DFT results

Calculations on one impact of a neutral 25 eV Ar atom on Si(100)-(2×1), with one H on each dimer atom, after adding 2.5 HCl per nm² (incident along the normal, on a line that passes 0.89 Å from H 0.8 Å below the top and 0.40 Å from Si 2.1 Å below the top, slab at 0 K, depths below the host's highest atom, negative above it) with r2SCAN molecular dynamics (remark: one trajectory, not a mean) yield a substrate kinetic energy Ek at 1.2 fs of 0.00 eV, a substrate kinetic energy Ek at 7.1 fs of 0.00 eV, a substrate kinetic energy Ek at 13.1 fs of 0.09 eV, a substrate kinetic energy Ek at 19 fs of 1.13 eV, a substrate kinetic energy Ek at 25.6 fs of 1.33 eV and a substrate kinetic energy Ek at 31.2 fs of 4.30 eV.
With r2SCAN molecular dynamics, we obtain for one impact of a neutral 50 eV Ar atom on (0001) surface of α-quartz SiO2 with 9.7 geminal silanols per nm², after 9.7 OH/nm² have been substituted by Cl (incident along the normal, aimed at a point 0.1 Å from the highest Si atom, on a line that passes 1.31 Å from Cl 1.5 Å above the top and 0.10 Å from Si at the top, slab at 0 K, depths below the host's highest atom, negative above it) (remark: one trajectory, not a mean) a substrate kinetic energy Ek at 0.8 fs of 0.00 eV, a substrate kinetic energy Ek at 5 fs of 0.00 eV, a substrate kinetic energy Ek at 9.2 fs of 0.01 eV, a substrate kinetic energy Ek at 13.4 fs of 0.20 eV, a substrate kinetic energy Ek at 17.8 fs of 2.39 eV and a substrate kinetic energy Ek at 23.7 fs of 10.43 eV.